- reaction HCNH(g) → HCN(g) + H(g), parent molecule: iminomethyl radical: CCSD(T)//ωB97X-D3(BJ) (remark: not checked against measurements) bond dissociation energy (BDE) at 0 K 0.71 eV